Ni2Fe2Mn (space group R-3m), (0001) slab, 8.0 Å film | PBEsol | net magnetic moment μ: 1.8 μB per atom
MoCs2OF5, film, in (100) orientation,, about 10 Å thick ({110} on the underlying cubic axes) | r2SCAN | net magnetic moment μ: 0.1 μB per atom
Pt2Pd2Ni5 (space group C2/m), (100) surface, 5.2 Å film | HISS (remark: doubtful: the cells may be in different spin or electronic states, so their differences needn't come from the stated change) | net magnetic moment μ: 0.7 μB per atom
ThCr2Si2-type Co2SmSi2 | PBEsol | net magnetic moment μ: 1.1 μB per atom
Mn2Fe5Co (space group P-6m2), (11-20) surface, 6.1 Å film | PBEsol (remark: doubtful) | net magnetic moment μ: 1.1 μB per atom
Ni2Nd2Mg (space group P4/mbm) | LDA+U | net magnetic moment μ: 1.3 μB per atom
CrLaF6 (space group Fm-3m) | PBEsol+U | net magnetic moment μ: 0.4 μB per atom
Cr2Rh3Zn (space group P4/mmm), (101) surface, 8.5 Å film | HSE06 | net magnetic moment μ: 1.1 μB per atom
NiK2O2 (space group I4/mmm), (110) slab, 5.5 Å film | r²SCAN+rVV10 | net magnetic moment μ: 0.4 μB per atom
Sn2AgAuCo (space group P3m1) | r2SCAN | net magnetic moment μ: 0.1 μB per atom
Au3Mn, film, in (100) orientation,, about 8 Å thick | r2SCAN | net magnetic moment μ: 1.2 μB per atom
AlRuLa2O6 (space group R-3), (11-20) slab, 5.5 Å film | r2SCAN | net magnetic moment μ: 0.3 μB per atom